Simulation summary

PET-OMat-S (machine-learned potential) run on Ta₂SiGe (Cmmm, orthorhombic) finished: bulk modulus = 160 GPa
DFT-r2SCAN run on K2Pd3Te4 (Fmmm) finished: volume = 31 Å³ per atom
EAM (force field) run on Pd₃Pt (Cmmm, orthorhombic) finished: volume = 15 Å³ per atom
DFT (LDA) run on Ba2CdSeO6 (Fm-3m) finished: lowest optical phonon at the zone centre (negative if imaginary) = 66.33 cm⁻¹
DFT-PBEsol run on Zn₃Mg₂STe₄ (R3m, rhombohedral) finished: formation energy = -0.7 eV per atom
DFT-HSE06 run on Ga₃Al₂P₄Sb (R3m, rhombohedral) finished: volume = 22 Å³ per atom
DFT-HSE06 run on SnGe₄S₂Se₃ (R3m, rhombohedral) finished: formation energy = -0.2 eV per atom
DFT-r2SCAN run on VNb₅N₃ (Cm, monoclinic) finished: volume = 13 Å³ per atom
r2SCAN50 run on Hg₄CdS₂Se₃ (R3m, rhombohedral) finished: computed band gap = 2.4 eV
DFT-PBEsol run on Ca2Pd3Si (R-3m), +1% biaxial strain in the (11-20) plane finished: density of states within about 0.2 eV of the Fermi level = 0.339 states/eV per atom, energy relative to the unstrained cell = 2.361 meV/atom, mean in-plane stress, positive in tension = 2.062 GPa
DFT-PBEsol run on Hf2TaNbN4 (P3m1) (remark: without LO-TO splitting) finished: highest zone-center phonon = 658 cm⁻¹
MS-B86bl run on Ni₂SrSb₂ (P3̄m1, trigonal) finished: volume = 24 Å³ per atom